{"compound": "ordered In₀.₂₅Ga₀.₇₅Se₀.₅S₀.₅", "space_group": "P3̄m1", "system": "Ge-on-Ga substitution (Ge_Ga) (next to 1 Ga and 3 Se), substitution level 1/18", "method": "r²SCAN+D3(BJ)", "remark": "doubtful", "net magnetic moment of the simulation cell (spin only) [Bohr magnetons]": 0.250, "largest atomic spin magnetic moment [Bohr magnetons]": 0.045}
{"compound": "kesterite Cu2ZnSnSe4", "space_group": "I-4", "system": "V substituting for Cu (site 1 of 2), 1 in 8", "method": "optPBE-vdW", "remark": "doubtful: the moment doesn't fit the electron count, so bands are partly filled on this k-mesh", "net magnetic moment of the simulation cell (spin only) [Bohr magnetons]": 2.604, "largest atomic spin magnetic moment [Bohr magnetons]": 2.221}
{"compound": "Sr3Bi2S4Te2", "space_group": "R-3m", "system": "neutral Bi-on-Te antisite, 33-atom cell", "method": "rev-vdW-DF2", "remark": "doubtful: the moment doesn't fit the electron count, so bands are partly filled on this k-mesh", "net magnetic moment of the simulation cell (spin only) [Bohr magnetons]": 0.556, "largest atomic spin magnetic moment [Bohr magnetons]": 0.107}
{"compound": "CoGeTe", "space_group": "Pbca", "system": "neutral Co vacancy, 24-atom cell", "method": "LC-ωPBE", "remark": "doubtful", "net magnetic moment of the simulation cell (spin only) [Bohr magnetons]": 0.000, "largest atomic spin magnetic moment [Bohr magnetons]": 0.015}
{"compound": "Ruddlesden–Popper Sr3Ti2O7", "space_group": "I4/mmm", "system": "Lu substituting for Sr (12-fold site), 1 in 6", "method": "OFR2", "remark": "doubtful: the moment doesn't fit the electron count, so bands are partly filled on this k-mesh", "net magnetic moment of the simulation cell (spin only) [Bohr magnetons]": 0.747, "largest atomic spin magnetic moment [Bohr magnetons]": 0.197}
{"compound": "V₂SrO₆", "space_group": "C2/m", "system": "K-on-Sr substitution (K_Sr), substitution level 1/6", "method": "DFT (PBEsol)", "remark": "doubtful: the moment doesn't fit the electron count, so bands are partly filled on this k-mesh", "net magnetic moment of the simulation cell (spin only) [Bohr magnetons]": 0.680, "largest atomic spin magnetic moment [Bohr magnetons]": 0.063}
{"compound": "SnGe3Si6", "space_group": "Cm", "system": "neutral Si vacancy (site 6 of 6), 30-atom cell", "method": "DFT (PBEsol)", "remark": "doubtful: the moment doesn't fit the electron count, so bands are partly filled on this k-mesh", "net magnetic moment of the simulation cell (spin only) [Bohr magnetons]": 0.666, "largest atomic spin magnetic moment [Bohr magnetons]": 0.081}
{"compound": "V₂Ca₃O₈", "space_group": "C2/m", "system": "K-on-Ca substitution (K_Ca) (site 1 of 2), dopant: K, 8.33%", "method": "r2SCAN meta-GGA", "remark": "doubtful", "net magnetic moment of the simulation cell (spin only) [Bohr magnetons]": 1.001}
{"compound": "ZnPtCoMn", "space_group": "F4̄3m", "system": "Ga-on-Co substitution (Ga_Co), substitution level 1/8", "method": "r2SCAN meta-GGA", "remark": "doubtful", "net magnetic moment of the simulation cell (spin only) [Bohr magnetons]": 40.14}
{"compound": "Al₂BaS₂Se₂", "space_group": "Cccm", "system": "neutral Li interstitial (Liᵢ), periodic cell with 42 atoms", "method": "PBEsol+D3(BJ)", "net magnetic moment of the simulation cell (spin only) [Bohr magnetons]": 1, "largest atomic spin magnetic moment [Bohr magnetons]": 0.050}
{"compound": "Al₃GaIn₃N₇", "space_group": "R3m", "system": "neutral In vacancy defect (Vac_In) (site 3 of 3), periodic cell with 42 atoms", "method": "r²SCAN+D4", "net magnetic moment of the simulation cell (spin only) [Bohr magnetons]": 3, "largest atomic spin magnetic moment [Bohr magnetons]": 0.602}
{"compound": "InCa₃Na₃P₄", "space_group": "P6₃mc", "system": "neutral P vacancy defect (Vac_P) (4-fold site), periodic cell with 44 atoms", "method": "DFT (PBEsol)", "remark": "doubtful: the moment doesn't fit the electron count, so bands are partly filled on this k-mesh", "net magnetic moment of the simulation cell (spin only) [Bohr magnetons]": 0.535, "largest atomic spin magnetic moment [Bohr magnetons]": 0.019}
{"compound": "CaSeO₃", "space_group": "P2₁/c", "system": "P-on-O substitution (P_O) (site 2 of 3), substitution level 1/24", "method": "vdW-DF-C09", "net magnetic moment of the simulation cell (spin only) [Bohr magnetons]": 1, "largest atomic spin magnetic moment [Bohr magnetons]": 0.636}
{"compound": "ZnAg5Nb2S8", "space_group": "P1", "system": "close pair", "method": "r²SCAN+D3(BJ)-ATM", "net magnetic moment of the simulation cell (spin only) [Bohr magnetons]": 2, "largest atomic spin magnetic moment [Bohr magnetons]": 0.500}
{"compound": "Mn₂MgO₄", "space_group": "Fddd", "system": "Ti-on-Mn substitution (Ti_Mn), substitution level 1/8", "method": "MS-PBEl", "net magnetic moment of the simulation cell (spin only) [Bohr magnetons]": 3, "largest atomic spin magnetic moment [Bohr magnetons]": 4.398}
{"compound": "GdAlO3 perovskite", "space_group": "Pnma", "system": "Sn substituting for Al, 1 in 8", "method": "DFT (PBEsol)", "net magnetic moment of the simulation cell (spin only) [Bohr magnetons]": 55, "largest atomic spin magnetic moment [Bohr magnetons]": 6.769}
{"compound": "K4Ag2SbBi", "space_group": "Amm2", "system": "neutral K vacancy (site 2 of 2), 32-atom cell", "method": "MS1", "remark": "doubtful", "net magnetic moment of the simulation cell (spin only) [Bohr magnetons]": 0.497, "largest atomic spin magnetic moment [Bohr magnetons]": 0.071}
{"compound": "ZrHf₂SiC₄", "space_group": "P3m1", "system": "Al-on-Si substitution (Al_Si), substitution level 1/4", "method": "r²SCAN+D3(BJ)-ATM", "remark": "doubtful: the moment doesn't fit the electron count, so bands are partly filled on this k-mesh", "net magnetic moment of the simulation cell (spin only) [Bohr magnetons]": 0.851, "largest atomic spin magnetic moment [Bohr magnetons]": 0.194}
{"compound": "GeGa4Se7", "space_group": "Pc", "system": "neutral Ge vacancy, 48-atom cell", "method": "DFT-LDA", "net magnetic moment of the simulation cell (spin only) [Bohr magnetons]": 1.98, "largest atomic spin magnetic moment [Bohr magnetons]": 0.410}
{"compound": "PtSnHfS₆", "system": "Sb-on-Pt substitution (Sb_Pt) in a sheet, substitution level 1/4", "method": "r2SCAN meta-GGA", "remark": "doubtful", "net magnetic moment of the simulation cell (spin only) [Bohr magnetons]": 0.500, "largest atomic spin magnetic moment [Bohr magnetons]": 0.076}
{"compound": "SiC", "space_group": "P3m1", "system": "Ni-on-Si substitution (Ni_Si) (site 5 of 5), substitution level 1/35", "method": "r2SCAN meta-GGA", "net magnetic moment of the simulation cell (spin only) [Bohr magnetons]": 2, "largest atomic spin magnetic moment [Bohr magnetons]": 1.036}
{"compound": "NaSeAsS", "space_group": "Cc", "system": "neutral As vacancy defect (Vac_As), periodic cell with 32 atoms", "method": "DFT-LDA", "net magnetic moment of the simulation cell (spin only) [Bohr magnetons]": 1, "largest atomic spin magnetic moment [Bohr magnetons]": 0.354}
{"compound": "ZnK₂Br₄", "space_group": "P2₁/m", "system": "Cu-on-Zn substitution (Cu_Zn), dopant: Cu, 12.5%", "method": "vdW-DF2", "net magnetic moment of the simulation cell (spin only) [Bohr magnetons]": 1.017, "largest atomic spin magnetic moment [Bohr magnetons]": 0.420}
{"compound": "SnS₂", "space_group": "C2/m", "system": "P-on-S substitution (P_S), substitution level 1/24", "method": "DFT-LDA", "net magnetic moment of the simulation cell (spin only) [Bohr magnetons]": 1, "largest atomic spin magnetic moment [Bohr magnetons]": 0.816}